DFT results

Task: estimate the r²SCAN+rVV10 result for monoclinic P21/c ZrO2 doped with 6.25% Sn on the cation sites (clamped to the polar phase's (111) plane at -2% biaxial strain, in its own lowest orientation, one quasi-random Zr30Sn2O64 cell) (remark: the monoclinic phase is strongly distorted).
Answer: effective coordination number of Sn 5.8, mean bond length of Sn 2.063 Å, effective coordination number of Zr 6.3, mean bond length of Zr 2.123 Å, effective coordination number of O 3.2 and mean bond length of O 2.123 Å